Simulation summary

Crystal; Symmetry; Case; Method; Remark; Result
Mg6LaIn2; P4/mmm; Cd substituting for In, 1 in 8; PBEsol; -; DOS near E_F (about ±0.4 eV) 0.433 states/eV per atom
HfZrTi2N4; R-3m; -; r²SCAN+SOC; -; DOS near E_F (about ±0.4 eV) 0.387 states/eV per atom
NbWTi2C4; C2/m, No. 12; -; r2SCAN; -; DOS near E_F (about ±0.4 eV) 0.331 states/eV per atom
HfZrAs2S2; C2, No. 5; neutral Zr-on-Hf antisite defect (ZrHf), cell size N_atoms = 30; PBEsol; -; DOS near E_F (about ±0.4 eV) 0.189 states/eV per atom
K2NaCdF6; I4/m, No. 87; Al atom occupying a Cd lattice site (AlCd), 1 of 4 replaced; HSE06; -; DOS near E_F (about ±0.4 eV) 0.389 states/eV per atom
YB2C; Pbam, No. 55; -; BEEF-vdW; -; DOS near E_F (about ±0.4 eV) 0.208 states/eV per atom
TiWCoPt; Pmmm, No. 47; neutral Co-site vacancy (VCo), cell size N_atoms = 32; N12; -; DOS near E_F (about ±0.4 eV) 0.966 states/eV per atom
Ge4Si5C3; P3m1, No. 156; neutral Si-site vacancy (VSi) (site 2 of 5), cell size N_atoms = 48; GFN1-xTB (tight binding); -; DOS near E_F (about ±0.4 eV) 0.232 states/eV per atom
MnFe2Pt2Ni5; P4/mmm, No. 123; Cu atom occupying a Ni lattice site (CuNi) (next to 4 Fe, 4 Ni and 4 Pt), 10% Cu-doped; r2SCAN; -; "DOS near E_F (about ±0.4 eV) 0.884 states/eV per atom; spin polarization near the Fermi level -46.51 %; net μ_spin per cell 26.13 μ_B; largest single-site spin moment (m_max) 3.635 μ_B"
HfWC; P31m, No. 157; -; r2SCAN; -; DOS near E_F (about ±0.4 eV) 0.439 states/eV per atom
La3Cu4P4O2; I4/mmm, No. 139; neutral P-site vacancy (VP) (5-fold site), cell size N_atoms = 26; N12; -; DOS near E_F (about ±0.4 eV) 0.251 states/eV per atom
Ba2Zn2Al; C2/m, No. 12; -; r2SCAN; -; DOS near E_F (about ±0.4 eV) 0.744 states/eV per atom
WMo5Al2; P-4m2; Mn substituting for W, 1 in 4; HSE06; -; DOS near E_F (about ±0.4 eV) 0.388 states/eV per atom
Heusler HfAu2In; -; Sn atom occupying an In lattice site (SnIn), 1 of 8 replaced; PBEsol; -; DOS near E_F (about ±0.4 eV) 0.344 states/eV per atom
Li3BaTa4O12; Im-3, No. 204; -; MS1; doubtful: the average over energy may be far from the value at the Fermi level itself, and can even change the other way; DOS near E_F (about ±0.4 eV) 0.137 states/eV per atom
Hf2Cr3Si; P63/mmc; Y substituting for Hf, 8.33% Y; HSE06; -; DOS near E_F (about ±0.4 eV) 0.664 states/eV per atom
EuPt2Si2; Fmmm; neutral Eu-on-Pt antisite, 30-atom cell; PBEsol; doubtful: the average over energy may be far from the value at the Fermi level itself, and can even change the other way; DOS near E_F (about ±0.4 eV) 1.608 states/eV per atom
ErCoGa5; P4/mmm, No. 123; -; HSE03; -; "DOS near E_F (about ±0.4 eV) 0.553 states/eV per atom; spin polarization near the Fermi level -57.28 %; largest single-site spin moment (m_max) 2.550 μ_B"
Hf2S; P-3m1; W substituting for Hf, 1 in 18; TM; -; DOS near E_F (about ±0.4 eV) 0.417 states/eV per atom
FeMn2S4; Cm, No. 8; neutral Fe self-interstitial (Fe_i), cell size N_atoms = 28; r2SCAN; -; "DOS near E_F (about ±0.4 eV) 0.446 states/eV per atom; spin polarization near the Fermi level -4.70 %; net μ_spin per cell 4.666 μ_B; largest single-site spin moment (m_max) 3.989 μ_B"
FeAu2Ag6; P-1, No. 2; -; r2SCAN; -; "DOS near E_F (about ±0.4 eV) 0.375 states/eV per atom; spin polarization near the Fermi level -31.78 %; largest single-site spin moment (m_max) 3.260 μ_B"
BaMg5Ga2; Immm, No. 71; neutral Mg-site vacancy (VMg) (9-fold site), cell size N_atoms = 32; SCAN; -; DOS near E_F (about ±0.4 eV) 0.426 states/eV per atom
MgScZr2C; P4/mmm, No. 123; In atom occupying a Mg lattice site (InMg), 1 of 8 replaced; LDA; -; DOS near E_F (about ±0.4 eV) 0.700 states/eV per atom
Ti2TaNbC4; I4/mmm, No. 139; P atom occupying a C lattice site (PC) (next to 2 Nb, 2 Ta and 2 Ti), 1 of 16 replaced; r2SCAN; -; DOS near E_F (about ±0.4 eV) 0.281 states/eV per atom
Ca2Pd3Si; R-3m, No. 166; Ge atom occupying a Si lattice site (GeSi), 12.5% Ge-doped; HSE06; -; DOS near E_F (about ±0.4 eV) 0.232 states/eV per atom
Mg4AuSn; R-3m, No. 166; Mn atom occupying a Mg lattice site (MnMg) (10-fold site), 1 of 16 replaced; r²SCAN+rVV10; -; "DOS near E_F (about ±0.4 eV) 0.371 states/eV per atom; spin polarization near the Fermi level -6.44 %; largest single-site spin moment (m_max) 4.398 μ_B"
ordered InP0.375Sb0.625; P4mm, No. 99; S atom occupying a P lattice site (SP) (site 1 of 3), 1 of 6 replaced; HSE12s; -; DOS near E_F (about ±0.4 eV) 0.323 states/eV per atom
Pd4NiAl5; P4/mmm, No. 123; -; r²SCAN+rVV10; -; DOS near E_F (about ±0.4 eV) 0.328 states/eV per atom
Ta4MoS3Se7; Cm, No. 8; -; rev-vdW-DF2; -; DOS near E_F (about ±0.4 eV) 0.549 states/eV per atom
Ti2Ni3Cu3; R32, No. 155; -; LDA; -; DOS near E_F (about ±0.4 eV) 0.470 states/eV per atom
TaWMo2Se8; Imm2, No. 44; Ga atom occupying a Mo lattice site (GaMo), 1 of 4 replaced; HISS; doubtful: the cells may differ in a second way, such as a distortion that only some of them made, so their differences needn't come from the stated change; DOS near E_F (about ±0.4 eV) 0.250 states/eV per atom
Te6As3P5; Pm; -; v2-sregTM; -; DOS near E_F (about ±0.4 eV) 0.207 states/eV per atom